Simulation summary

ferroelectric LiNbO3 in R3c, (11-20) surface, 5.1 Å film by PBE (remark: doubtful: it includes the strain energy of another functional's geometry) → surface energy 0.69 J/m2
Pd3PtSr2 in No. 166 by PET-OMat-S (machine-learned potential) → bulk modulus 87 GPa
AsBiCl8Tl2 in No. 71 by SevenNet-l3i5 (machine-learned potential) → formation energy -0.90 eV/atom
O4SiSn in No. 65, neutral Si vacancy defect (Vac_Si), +2% biaxial strain in the (001) plane ({001} in the parent tetragonal cell), 24-atom supercell, referenced to the pure elements by r2SCAN (remark: doubtful: it includes the strain energy of another functional's geometry) → formation energy 14.02 eV
S2SnTe2W in No. 44, (110) surface, 5.4 Å thick layer by revPBE → ionization potential 5.01 eV
rock-salt AgCl in Fm-3m, Cd substituting for Ag, 1 in 16 by revTPSS (remark: doubtful: it includes the strain energy of another functional's geometry) → substitution energy -0.15 eV
α-Ta2C in P-3m1, (10-10) surface, 16.1 Å film by PBE → work function 3.71 eV
Li2TiMoO6 in R3 by PBE → lattice constant a 5.107 Å, lattice constant c 13.76 Å
pilsenite (Bi4Te3) in R-3m, (11-20) surface, 8.9 Å film by HSEsol → ionization potential 4.37 eV
Ir7Sc4Si6 in No. 229, Ge-for-Si substitution (Ge_Si), 1 of 12 replaced by PBE → lattice constant a 8.077 Å, mean distance from the doped site to its 5 nearest neighbours 2.580 Å, change in volume per atom 0.438 %
rock-salt NTi in No. 225 by PBEsol → density of states within about 0.4 eV of the Fermi level 0.394 states/eV per atom
Al4B4P5N3 in Imm2 by LDA (remark: doubtful: it includes the strain energy of another functional's geometry) → formation energy -0.44 eV/atom
Al2AsP in No. 160, (11-20) surface, 7.9 Å thick layer by HSEsol → ionization potential 6.04 eV
GeS2Sn in No. 26, 2D sheet, layer count 3 by LDA (remark: doubtful) → electron affinity 4.58 eV
Al2GaInN4 in No. 82, (100) surface, 6.9 Å thick layer by PBE → electron affinity 4.56 eV
GeSi in No. 166, (11-20) surface, hydrogen-terminated film, 7.9 Å thick by PW91 → ionization potential 4.68 eV
La2Ti2O7 in Cmc21, V substituting for Ti (site 2 of 2), 1 in 8 by HSE06 (remark: doubtful) → calculated widest gap near the Fermi level 3.163 eV [measured: undoped La2Ti2O7 (P21): optical gap = 4.0 eV]
loellingite As2Fe, (010) surface, 18.0 Å thick layer by WC (remark: doubtful: it includes the strain energy of another functional's geometry) → surface energy 1.56 J/m2
Ga4In2P3Sb3 in No. 25, Zn-for-Ga substitution (Zn_Ga) (next to 4 Sb), 1 of 8 replaced by PBEsol → substitution energy 0.22 eV
Ga2Y in No. 191, neutral Y vacancy defect (Vac_Y), yttrium-rich, 24 atoms/cell by PET-OMat-S (machine-learned potential) → formation energy 3.14 eV
CdO6Sn3Zn2 in No. 8 by LDA (remark: doubtful: it includes the strain energy of another functional's geometry) → formation energy -1.49 eV/atom
Ge3SiTi2 in No. 13, (001) surface, 8.7 Å thick layer by PBE (remark: doubtful: it includes the strain energy of another functional's geometry) → surface energy 1.50 J/m2
TaMoN2 in P3m1 by PBE → density of states within about 0.2 eV of the Fermi level 0.614 states/eV per atom, mean Fermi velocity 3.025 10⁵ m/s
Mg2O5Zn3 in No. 44, N-for-O substitution (N_O) (site 3 of 3), 20% N doping by HSE06+D4 → calculated gap between filled and empty levels 0.000 eV